formula  case  theory  remark  final-state energy with products adsorbed, relative to reactants at infinite separation [eV]
α-cristobalite SiO2(101) with a surface Si-H density of 4.9 nm⁻²  reaction aniline → NHPh* + H* (by N-H scission, opening one of the surface's Si-O bonds), 1.63 nm² periodic slab model  r²SCAN+rVV10  not checked against measurements  0.93